Sr₃In(BO₃)₃ (R-3); r2SCAN; ab-plane hole mass: 13 m_0; mh* along c: 16 m_0
Hf2Pd3 (C2/m); r2SCAN; unscreened intraband plasma energy: 3.88 eV; lowest bare plasma energy over all polarisations: 3.34 eV; lowest plasmon frequency: 12.09 eV; solar energy absorption of an opaque layer: 49 %; daylight transmission at 10 nm thickness: 38 %; width of the hyperbolic region: 0.00 eV
Sc₂Ni₂In (Cmmm); r2SCAN; mean Bader atomic volume of scandium: 11.4 Å³; mean Bader atomic volume of nickel: 17.8 Å³; mean Bader atomic volume of indium: 28.4 Å³
LiNdTiO₄ (P4/nmm); r2SCAN; elastic stiffness constant C11: 249 GPa; elastic stiffness constant C12: 80.9 GPa; elastic stiffness constant C13: 114 GPa; elastic stiffness constant C33: 137 GPa; elastic stiffness constant C44: 78.3 GPa; elastic stiffness constant C66: 91.0 GPa